Simulation summary

crystal  space group  case  functional  density of states within about 0.4 eV of the Fermi energy [states/eV per atom]
orthorhombic HfTa2C3  Immm, #71  C-site B (BC) (site 1 of 2), in-plane biaxial strain of -1.5%, (001) orientation (pseudocubic {110}), 1-in-15 substitution  GGA-PBEsol  0.264